{"formula": "Ru3Sn7", "sg": "No. 229", "case": "Sn-site Ag (7-fold site), on 1 of 28 sublattice sites", "xc": "r2SCAN", "remark": "doubtful", "substitutional energy [eV]": 1.73}
{"formula": "SnTe2", "sg": "No. 186", "case": "Te-site S (site 1 of 2), on 1 of 16 sublattice sites", "xc": "r2SCAN+rVV10", "substitutional energy [eV]": -0.34}
{"formula": "GaAl3N4", "sg": "P-4m2", "case": "Hg substituting for Al (site 2 of 2), 1 in 24", "xc": "HSE06", "remark": "doubtful: it includes the strain energy of another functional's geometry", "substitutional energy [eV]": 7.75}
{"formula": "In3Ga3PAs5", "sg": "No. 8", "case": "Ga-site Si (site 2 of 3), on 1 of 9 sublattice sites", "xc": "SevenNet-0 (machine-learned potential)", "substitutional energy [eV]": 0.66}
{"formula": "cubic Hf3N4", "sg": "No. 220", "case": "Hf-site Sb, on 1 of 12 sublattice sites", "xc": "SevenNet-l3i5 (machine-learned potential)", "substitutional energy [eV]": 6.26}
{"formula": "Cd2Zn3S2Te3", "sg": "No. 8", "case": "Cd-site Ga (next to 4 Te), on 1 of 6 sublattice sites", "xc": "PBEsol", "substitutional energy [eV]": 0.53}
{"formula": "Ga6P5As", "sg": "No. 157", "case": "P-site N (site 1 of 2), on 1 of 15 sublattice sites", "xc": "HSE06", "substitutional energy [eV]": 1.37}
{"formula": "Mn2FeTaO6", "sg": "No. 146", "case": "Mn-site Ag (site 1 of 2), on 1 of 8 sublattice sites", "xc": "r2SCAN", "substitutional energy [eV]": 3.54}